SrH4N2 (110) (I4_1/amd), t_film = 7.7 Å by DFT-r2SCAN => E_vac − E_CBM 1.51 eV
SrVO3 (P21/m), (010) surface, 5.9 Å film by DFT-r2SCAN => E_vac − E_CBM 2.04 eV